DFT results

Ba2MgCd3Ge4 [C222], +1% biaxial strain in the (001) plane by r²SCAN => cell volume per atom 25 Å³/atom
InAl2NP2 [Imm2] by r²SCAN => cell volume per atom 18 Å³/atom
PdInSn [#216] by MS-B86bl => cell volume per atom 22 Å³/atom
AgCu5 [#123] by EAM (force field) => cell volume per atom 13 Å³/atom
Sn3Ge4C [#156], +1% uniaxial strain parallel to [0001] by r²SCAN => cell volume per atom 24 Å³/atom
Au2AgZn [#225], at a pressure of 16 GPa by SCAN+rVV10 => cell volume per atom 15 Å³/atom
Al3InNP2As [#6] by MACE-MPA-0 (machine-learned potential) => cell volume per atom 19 Å³/atom
Rh3PtGa2 [#164] by PBEsol => cell volume per atom 14 Å³/atom
CsNaHgO2 [I4mm] by r²SCAN => cell volume per atom 24 Å³/atom
Sc2PdPtZn [Cm] by HSE06 => cell volume per atom 18 Å³/atom
Cd4SeSPo2 [#82] by LAK => cell volume per atom 34 Å³/atom
PtNO2F6 [#65], at a pressure of 1.5 GPa by rVV10 => cell volume per atom 12 Å³/atom